Computed values

beta-silicon nitride, (P_Si–V_Si) defect complex, charge -3, Cs symmetry, local vibrational mode: the 2nd highest of 3 found about its light atoms, mostly of atoms other than the defect's P, in a phonon gap; r2SCAN (remark: its lab check passed, but had no case like this; further local modes may be missing); ω_harm: 786 cm^-1
hydroxylated α-Al2O3(0001) with a bridging OH density of 15.3 nm⁻², band of the rock of SiH3 bonded to O (the lower in wavenumber of 2 such; one mode per cell) at the reacting site after the step O-H* + SiH3(NSi2H6) → O-SiH3* + disilazane, 1.4 nm² supercell; PBEsol (remark: such values missed their lab check in r2SCAN+rVV10; the product may have lower forms); harmonic vibrational wavenumber ν̃: 713 cm^-1